Calculated properties

Calculations on an O atom (bonded to 2 In and 2 Zn at 2.09 to 2.18 Å) in low-density a-InGaZnO₄ model with ρ = 5.24 g·cm⁻³ (pristine, quenched model 4) with LAK on r2SCAN geometries (remark: such values missed their lab check; a learned potential made the glass) yield a ¹⁷O quadrupole coupling constant (C_Q) of 3.08 MHz.